RuAl in Pm-3m, Ga migration by the vacancy mechanism, on Ru's site, paired with a vacancy of Ru, rich limits set by the pure elements or spontaneous vacancies, ignoring other compounds by DFT (r2SCAN) (remark: this method missed its lab check; an upper bound; diffusion in real samples may be far faster) => activation energy of diffusion with equilibrium vacancies, Ru-rich 3.92 eV, activation energy of diffusion with equilibrium vacancies, Al-rich 2.50 eV
InAl3As4 in P-43m, interstitial Ru, an ordered alloy by hybrid DFT (HSE06) (remark: a lower state may be missing; this method missed its lab check on levels) => PL FWHM (300 K, electron capture, initial charge +1) 0.26 eV
Pt2Al3 in P-3m1, interstitial O next to a vacancy of Al, vacancy on the 1a Al site by RPBE (remark: not checked against measurements; a lower pair with a displaced host atom isn't counted; only metastable, as the same atoms are lower as a pair) => formation energy relative to the most stable O site in the extreme Pt-rich limit, where a native defect has zero formation energy 0.87 eV, formation energy relative to the most stable O site in the extreme Al-rich limit, where a native defect has zero formation energy 4.24 eV, relative formation energy of O (most stable site = 0) at chemical potentials midway between the two limits 2.29 eV
amorphous Ga-Zn oxide (Ga:Zn = 2:1), Ga atom (bonded to 4 O; 3.78 Å from the defect) at an O vacancy with one H 3.5 Å away (charge -1; as H on metal; the missing O was bonded to 2 Ga and 1 Zn; the metals nearest to the vacant site are Ga at 1.3 Å, Ga at 1.8 Å, Zn at 2.1 Å, Ga at 3.2 Å and Ga at 3.5 Å) by LAK on r²SCAN geometries (remark: such values missed their lab check; a learned potential made the glass; metals trap two of the electrons; the sign means little, as η is near 1) => ⁷¹Ga NMR quadrupolar coupling parameter C_Q -14.3 MHz
bixbyite In2O3 in Ia-3, Ga on In's site next to Ga on In's site, charge +1, spin 1/2, on the In site with 6 O at a mean 2.18 Å and the In site with 6 O at a mean 2.19 Å, about C1 symmetry, nucleus: O with 4 In at 2.13 to 2.27 Å, 2.65 Å from the atom with the most spin by r²SCAN on HSE06 geometries (remark: in a test radical the isotropic part was over 25% off the all-electron value) => ¹⁷O isotropic hyperfine coupling constant -16.6 MHz, anisotropic ¹⁷O hyperfine coupling constant b (A∥ = a + 2b) -19.0 MHz
wurtzite gallium nitride in P63mc, hexagonal, F_N–Be_Ga center, charge -1 by DFT (r2SCAN) => q_Bader(N) averaged over 2 atoms 2.0 Å from the defect center -1.74 e, Bader partial charge q on one nitrogen atom lying 2.3 Å from the defect center -1.74 e, Bader partial charge q on one gallium atom lying 2.7 Å from the defect center 1.65 e, Bader partial charge q on one nitrogen atom lying 2.9 Å from the defect center -1.60 e, average Bader charge of 2 Ga atoms 2.9 Å from the defect center (lower-valued of 2 types at that distance) 1.15 e, Ga Bader charge averaged over 2 atoms of the type with the higher signed value among 2 types 2.9 Å from the defect center 1.61 e
zincblende zinc sulfide in F-43m, cubic, v_S–Cl_S center, in its lowest form at each charge by DD-r²SCAN (remark: the pair may not be bound; not checked against measurements) => V_rel (q = +3, E_F = VBM) 32.7 Å3, defect relaxation volume in charge state +3 at E_F = E_CBM 62.4 Å3, lower bound over defect orientations of the formation energy change per unit tensile biaxial strain in the (001) plane, charge +3, Fermi level at VBM -134 meV/%, biaxial strain coefficient of the defect formation energy ((001) plane, tensile positive), highest value over all orientations, charge state +3, Fermi energy at the valence-band edge -129 meV/%, lowest slope of formation energy vs. tensile strain among defect orientations, uniaxial stress along [110], charge +3, Fermi level at the valence band maximum -69 meV/%, formation energy change per unit tensile strain under [110] uniaxial stress, highest value over orientations, q = +3, E_F at the valence band maximum -64 meV/%
amorphous InGaZnO4 (cooled at 3 K/ps), O atom (bonded to 2 In and 2 Ga at 1.83 to 2.39 Å), defect-free, quenched sample 6 by HSE06 on r²SCAN geometries (remark: such values missed their lab check; a learned potential made the glass) => ¹⁷O quadrupolar coupling constant C_Q -3.37 MHz
NbSi2 (niobium disilicide) in P6222, hexagonal, C at a vacancy trap on the Si sublattice, C next to 3 Si, including the vacancy's formation, C taken from diamond, removed Si referred to the pure element by DFT (r2SCAN) (remark: not checked against measurements) => heat of solution without zero-point correction 3.34 eV
interstitial O near the a-Al2O3/a-InGa3Zn2O8 interface, 4.4 Å into the amorphous InGa3Zn2O8 from interface 1, bonded to 1 In + 2 O at charge +2, bonded to 1 Ga + 1 In + 1 Zn at charge -2 by hybrid DFT (HSE06) (remark: one site in one model; the defect moves or rebonds away from this site; its depth differs with its charge; this method missed its lab check) => isotropic O-17 hyperfine coupling constant of the atom with the largest spin density, charge state -1 -46.9 MHz
cubic yttrium oxide in Ia-3, cubic, Sb_Y center, on the Y site with 6 O neighbours at a mean 2.28 Å, net spin 0 μB at charge -2 and 1 μB at charge -3 by HISS (remark: it has rearranged away from the named sites; one charge is never the lowest (negative U); one vibration describes it poorly; such values missed their lab check) => electron–phonon coupling strength (Huang–Rhys factor) in charge state -2, from the geometry of charge state -3 99, energy of the effective phonon mode at charge -2, 1D configuration coordinate for the -2/-3 transition 19 meV, energy of the effective phonon mode at charge -3, 1D configuration coordinate for the -2/-3 transition 18 meV
N2H4* → NH2NH* + H* on Ir(211) precovered with 12.8 F/nm², 1.09 nm² cell by r²SCAN+rVV10//rev-vdW-DF2 (remark: the same calculation in rev-vdW-DF2 missed its lab check on clean surfaces' barriers) => reverse barrier referenced to the products adsorbed separately 0.68 eV, transition-state destabilization relative to the clean surface, both energies referenced to the gas (positive = less stable) -0.22 eV
amorphous oxide of In and Zn in the atomic ratio 1:5, O atom (bonded to 4 Zn; 2.67 Å from the defect) at an O vacancy (charge +2; the missing O was bonded to 4 Zn; nearest metals Zn at 1.9 Å, Zn at 1.9 Å, Zn at 2.1 Å, Zn at 2.3 Å and Zn at 3.4 Å) by LAK on r²SCAN geometries (remark: such values missed their lab check; a learned potential made the glass; includes a lasting rearrangement of the glass; the sign means little, as η is near 1) => ¹⁷O quadrupolar coupling constant C_Q 3.44 MHz
SiH3N(CH3)2 adsorbed on Si-terminated MnP-type RhSi(011) (axes b < a < c) precovered with 3.8 CH2CHCH2 per nm², 1.58 nm² cell by rev-vdW-DF2 (remark: the layer rearranges into a higher form than its reference, and a lower one may exist; an adsorbed state may be short-lived; it may split as it lands; the layer has a lower arrangement that the search missed) => r_max(Si–H), adsorbate-internal bonds 1.81 Å
orthorhombic antimony selenide, Cl_i center by hybrid DFT (HSE06) => minimum Cl–Sb interatomic distance in charge state -1 2.83 Å
pristine Pt(111), ordered monolayer of the phosphonic acid C8H19O3P (R-PO(OH)2 → RPO3H* + ½ H2, R = octyl), 5 molecules per nm², 1 per cell by BEEF-vdW on rev-vdW-DF2 geometries (remark: not checked against measurements; includes a rearrangement of the surface) => energy of reaction per attached molecule starting from the unfunctionalised substrate and the gas (negative if downhill) -0.64 eV
MoP (molybdenum phosphide) in P-6m2, hexagonal, vacancy-assisted Zr migration, on Mo's site, paired with a vacancy of Mo by DFT (r2SCAN) (remark: not checked against measurements; a structure wasn't relaxed in its final electronic state) => impurity–vacancy binding energy (positive if attractive) 0.06 eV
rearranged form of amorphous Al2O3 with OH, then modified (added HF: 5.4 per nm²), recoil ejection of H2O from the surface, kick along the outward normal to the group H2O as a whole, which has no covalent bonds to the surface and whose O lies 0.96 Å below the highest atom, 1.11 nm² cell at 0 K, one trajectory after a recoil of 1.136 eV by r²SCAN molecular dynamics (remark: may be off, as the trajectory didn't conserve energy well; a learned potential made the glass) => perpendicular kinetic energy E_⊥ of H2O at 16.3 fs 0.88 eV, perpendicular kinetic energy E_⊥ of H2O at 32.8 fs 0.68 eV, perpendicular kinetic energy E_⊥ of H2O at 52.3 fs 0.55 eV, perpendicular kinetic energy E_⊥ of H2O at 74.8 fs 0.44 eV, perpendicular kinetic energy E_⊥ of H2O at 98.8 fs 0.35 eV, perpendicular kinetic energy E_⊥ of H2O at 125.8 fs 0.29 eV
V_O + 2H defect close to the a-HfO2/1L-MoS2 interface, 1.1 Å into the amorphous HfO2 from interface 1 by r²SCAN+rVV10 (remark: one site in one model; the passivant doesn't stay bonded at the defect; the defect moves or rebonds away from this site; this method missed its lab check) => bond length O-H (q = +4) 0.974 Å, harmonic O-H stretch frequency at charge +4 3623 cm⁻¹, O-H stretching-mode wavenumber including anharmonicity, charge state +4 3438 cm⁻¹, harmonic ν̃(O–D) for defect charge +4 2638 cm⁻¹, O-D stretch frequency including anharmonicity, defect charge +4 2539 cm⁻¹
(010) β-Ga2O3 hydroxylated to 5.8 bridging and 5.8 terminal OH/nm², C atom (in CHO2; bonded to H and 2 O) of reacted HCOOH (split into CHO2 (on Ga) and H (on O)), coverage 0.73 per nm² by r²SCAN on r²SCAN+rVV10 geometries (remark: other products may be lower; less sure, as electrons probably drifted into a level that the hole pulls down) => final-state partial charge on C from Bader analysis, including the charge of the core hole 0.51 e, Bader electrons gained by the adsorbate upon core-hole creation (overestimates the charge transfer) 0.25
TiN(111), with a full layer of NH in the places of the next N, C atom (in C6H18N3Ti; bonded to 3 H and C; one of 2 alike) of the adsorbed product of the step N-Ti(NEtMe)3* + NH3 → N-Ti(NH2)(NEtMe)2* + HNEtMe (earlier: Ti(NEtMe)4 binds at N-H and loses NEtMe as HNEtMe), coverage 1.08 per nm² by r²SCAN ΔSCF on r²SCAN+rVV10 geometries (remark: not checked against measurements; an idealized termination; the product may have lower forms; the hole is probably overscreened in this small cell; a charge-transfer final state, so the main line may lie higher) => core-level C 1s binding-energy shift (relative to C bonded to 3 H and C in gaseous Ti(NEtMe)4, after adding the adsorbate-free surface's work function) -1.64 eV, final-state (screening) part of the C 1s shift (relative to C bonded to 3 H and C in gaseous Ti(NEtMe)4, after adding the adsorbate-free surface's work function) -0.93 eV
alpha-cristobalite SiO2 (101) surface carrying 4.9 × 10¹⁴ single silanols/cm², band of the Hf-O stretch of O bonded to Hf and O (mixed with the bend of OH bonded to Hf and Si; 2 modes per cell) at the reacting site after the step O-HfCl3* + H2O2 → O-HfCl2(OOH)* + HCl (earlier: HfCl4 binds at O-H and loses Cl as HCl), 1.6 nm² cell by DFT (PBEsol) (remark: not checked against measurements; the product may have lower forms; less sure, as it couples to atoms that were held; rough, from few k-points) => sum of the two in-plane components of the infrared intensity per cell 160 km/mol
amorphous In-Ga oxide (In:Ga = 1:1), O atom (neighbours Ga at 1.85 Å (which has 4 O), In at 2.15 Å (5 O), In at 2.22 Å (6 O), In at 2.23 Å (5 O); 1.47 Å from the defect) at an O vacancy (charge +2; the missing O was bonded to 3 In and 1 Ga; nearest metals In at 2.0 Å, In at 2.1 Å, Ga at 2.3 Å, In at 2.5 Å and Ga at 3.3 Å), 1 eV broadening, energy scale calibrated to ZnO's measured peak by r²SCAN with half a core hole (remark: such values missed their lab check; a learned potential made the glass) => onset energy of the oxygen K-edge NEXAFS spectrum at the 0.25 Mb level 531.91 eV, O K-edge XAS centroid (528–548 eV) 539.03 eV, energy of the 1st of 3 peaks in the oxygen K-edge X-ray absorption spectrum 533.7 eV, energy position of oxygen K-edge XANES peak 2 of 3 539.4 eV, E_peak (O K-edge absorption, peak 3 of 3) 544.4 eV
added In atom in a-TaN, relaxed from the largest voids, mean over sites by PBEsol on r²SCAN geometries (remark: the same calculation in r2SCAN missed its lab check; a learned potential made the glass; an estimate, as the glass settled further at some sites; single hops understate the barrier to diffusion) => solution energy at the saddle point of the lowest-barrier hop, relative to bulk In 5.25 eV